ordered Hf₀.₂₅Zr₀.₇₅O₂ in I4̄2m, No. 121
functional: HSEsol
calculated min. direct gap: 5.809 eV